DFT results

m-hafnium dioxide, C-Ca pair (C(O)–Ca(Hf)), charge 0, spin 1, on the O site with 3 Hf at a mean 2.08 Å, about C1 symmetry, nucleus: Ca with 6 O at 2.16 to 2.36 Å and 1 C at 2.42 Å, part of the defect, 2.42 Å from the atom with the most spin by hybrid DFT (HSE06) (remark: the isotropic part lacks core polarization) → principal ⁴³Ca hyperfine value (smallest in size) 1.21 MHz, principal ⁴³Ca hyperfine value (middle in size) 1.54 MHz, principal ⁴³Ca hyperfine value (largest in size) -2.14 MHz
Al(CH3CH(CH2)CH3)F2(ad) dissociation to Al(CH3CH(CH2)CH3)F(ad) + F(ad) over Ni2Al3(10-11) (Al termination) by harmonic transition-state theory on rev-vdW-DF2 (remark: this method missed its lab check on barriers) → log10 of the forward rate constant in s⁻¹ (200 °C) 6.0, log10 of the forward rate constant in s⁻¹ (300 °C) 7.3, log10 of the forward rate constant in s⁻¹ (400 °C) 8.2, log10 of the backward rate constant in s⁻¹ (300 °C, per site at unit coverages) 9.8, log10 of the reaction probability per collision from the gas (300 °C) 0.0
diamond cubic Si (Fd-3m), Pt on Si's site next to S on Si's site, charge +1, spin 1/2, about C1 symmetry, nucleus: Pt with 3 Si at 2.33 to 2.35 Å and 1 S at 2.45 Å, part of the defect and with the most spin by hybrid DFT (HSE06) (remark: transition-metal guests' couplings missed their lab check; the orbital term is left out, and may be large) → axial ¹⁹⁵Pt hyperfine coupling b (A∥ = a + 2b) 295 MHz
LiF(100) facet, reaction Li* + F* + 2 N2H4(g) → Li vacancy + LiF(N2H4)2(g) at a top Li atom (originally bonded to 5 F), 1.18 nm² supercell by HSE06-D3(BJ)//r²SCAN+rVV10 (remark: not checked against measurements) → overall reaction energy per atom removed 2.29 eV